Simulation summary

According to DFT-r2SCAN, MgZr8 (Cmcm) has a formation energy of 0.03 eV per atom.
At the Boltzmann equation in r2SCAN, with Ca's mass set to 10 level, CaAl$_{2}$O$_{4}$ (monocalcium aluminate) (P2$_{1}$/m) (temperature: 300, mass of: Ca, mass: 10.0) shows a wave-like tunneling fraction of the lattice thermal conductivity at 300 K from the Boltzmann transport equation in r2SCAN with the mass of one element altered of 2.16 %, a 4-phonon to total scattering rate ratio τ$_{4ph}$⁻¹/τ$_{tot}$⁻¹ for heat-carrying modes with one element's mass rescaled (phonon BTE, r2SCAN, 300 K) of 3.1 %, a phonon mean free path at 50% cumulative lattice thermal conductivity at 300 K (BTE, r2SCAN, one element's mass changed) of 51.0 nm, a BTE-calculated LTC along the a axis at 300 K using r2SCAN with one element assigned a different mass of 38.73 W/mK, a κ$_{L}$ along b at 300 K (r2SCAN, phonon BTE, modified mass for one element) of 22.97 W/mK and a lattice thermal conductivity along the c axis at 300 K (BTE, r2SCAN, one element's mass modified) of 16.17 W/mK.